Calculated properties

Crystal & Symmetry & System & Theory & Remark & Result \\
\hline
Sn2CGe & Pm & at 3 GPa & GGA-PBEsol & - & longest Ge bond length in the first coordination shell 2.155 Å; (V − V0)/V0 -4.049 % \\
Ga1 Ge2 Sb1 Te5 & P3m1 & -2.4% biaxial strain in the (0001) plane & rev-vdW-DF2 & - & lattice parameter along the a axis 4.094 Å; lattice parameter c 17.19 Å; mass per unit volume 6.487 g cm⁻³; nearest-neighbor distance averaged over all atoms 2.901 Å; shortest Ga–neighbor distance in the first coordination shell 2.750 Å; longest Ga bond length in the first coordination shell 3.079 Å \\
Hf2GeSiO8 & Cmm2 & - & GGA-PBE & - & mh* (harmonic average over directions) 2.114 mₑ \\
WMoO6 & P21/m & +1% biaxial strain in the (001) plane & rVV10 & - & computed min. direct gap 2.407 eV \\
TaNbO5 & Pmc21 & +3% biaxial strain in the (010) plane & GGA-PBE & - & effective mass of electrons 1.02 mₑ \\
Ba4 O6 Zr1 & R-3c & - & RPBE & doubtful: it includes the strain energy of another functional's geometry & E_form -2.60 eV/atom \\
SrCaZr2O6 & Fm-3m & - & GGA-PBEsol & - & Poisson's ratio (Voigt–Reuss–Hill average) 0.268; longitudinal sound speed in the polycrystalline material 7.699 km/s; polycrystalline transverse sound velocity 4.336 km/s; Debye temperature (elastic) 597.0 K \\
S1 Se1 Zr1 & C2/m & on the lattice of SnSSe & DFT-LDA & - & mh* (harmonic average over directions) 0.314 mₑ \\
cotunnite (PbCl2) & Pnma & +2.25% biaxial strain in the (010) plane, other dimensions held & r2SCAN meta-GGA & - & mh* (harmonic average over directions) 8.421 mₑ \\
As1 Bi1 Ca1 Mn1 & I4/mmm & +3% biaxial strain in the (001) plane & HSE03 & - & maximum local spin moment 4.168 Bohr magnetons \\
MoW3S8 & R3m & -2.25% biaxial strain in the (0001) plane & DFT-LDA & - & V/N 16.3 Å3/atom \\
Cd5 Se1 Te4 & R3m & - & Stillinger-Weber (force field) & - & lowest zone-center optical phonon frequency (negative if imaginary) 31.01 cm-1 \\
Mn2 Sb2 Sr1 & P-3m1 & - & rev-vdW-DF2 & not the ground state & magnetization M 1.23 Bohr magnetons per atom \\
SnGe & R3m & +1.5% biaxial strain in the (0001) plane, other dimensions held & PET-MAD-S 1.6 (machine-learned potential) & - & total energy per atom referenced to zero strain 4.558 meV per atom; average in-plane normal stress (+ tensile, − compressive) 1.616 GPa \\
orthorhombic Ba2LaCu3O7 & - & - & GGA-PBEsol & - & V/N 13.5 Å3/atom \\
Co11 Pd3 & P3m1 & +2.4% biaxial strain in the (0001) plane & EAM (force field) & - & V/N 12.4 Å3/atom \\
As5 Ga6 Sb1 & P3m1 & - & GGA-PBEsol & - & lattice parameter along the a axis 4.062 Å; lattice parameter c 20.11 Å; mass per unit volume 5.285 g cm⁻³; nearest-neighbor distance averaged over all atoms 2.482 Å; shortest Sb–neighbor distance in the first coordination shell 2.571 Å; longest Sb bond length in the first coordination shell 2.651 Å \\
stannite Cu2ZnSnS4 & - & +1.6% uniaxial strain along [001], other dimensions held & revPBE+D3(BJ) & - & total energy per atom referenced to zero strain 1.524 meV per atom; uniaxial stress (+ tensile, − compressive) 1.591 GPa \\
O8 Si3 Sn1 & Fmm2 & at 2 GPa & DFT-LDA & doubtful & mh* (harmonic average over directions) 1.984 mₑ \\
hcp Ru & - & - & GGA-PBEsol & - & D(E) averaged from about 0.2 eV below to about 0.2 eV above EF 0.749 states/eV per atom \\
BaPbSn2O6 & Amm2 & - & r2SCAN meta-GGA & without LO-TO splitting & highest optical phonon frequency at Γ 702 cm-1 \\
B5 Ga1 N3 Sb3 & P3m1 & at 4.5 GPa & r2SCAN meta-GGA & - & D(E) averaged from about 0.4 eV below to about 0.4 eV above EF 0.207 states/eV per atom \\
Ga2 In3 N6 Y1 & P3m1 & - & GGA-PBEsol & - & V/N 11.8 Å3/atom \\
Sn3 Y1 & Fm-3m & - & PW91 & - & computed band gap 0.00 eV \\